Calculated properties

MgCd4S5 [I-4], Na on Cd's site | r2SCAN+rVV10, against HSE06's band edges | defect's acceptor level, above the valence-band top: 0.55 eV | defect's deepest level, from the nearer band edge: 0.55 eV
Zn3Rh4Sb [I4/mmm] | r²SCAN | resistivity at 300 K: 4.7 μΩ cm
Ti2Ca3O7 [Cmcm] | r²SCAN | net magnetic moment: 0.00 μB per atom
SnInNaO4 [Pmc2_1] | r2SCAN+rVV10 | formation energy: -1.96 eV per atom
α-TiY2O5 | HSE06 | net magnetic moment: 0.00 μB per atom
FePt5Ga2 [Cmmm] | r2SCAN, with independent particles | film's extinction coefficient k at 365 nm: 3.15 | film's refractive index n at 365 nm: 2.31
GaSCl [Pca21] | r2SCAN+rVV10 | volume: 23.6 Å³ per atom
HfO2 [P-3m1] | r²SCAN | electronic permittivity by r2SCAN: 3.69 [measured: HfO2 (phase not stated): electronic permittivity = 4 (from refractive index squared)]